First-principles data

* (10-14) grain boundary in Ru, second form, with C in hole 1 and C in hole 3 and C for its tight atom: PET-MAD (a learned potential) grain boundary segregation energy per defect -0.743 eV, specific grain-boundary energy 0.311 J/m2, GB expansion eGB 0.651 Å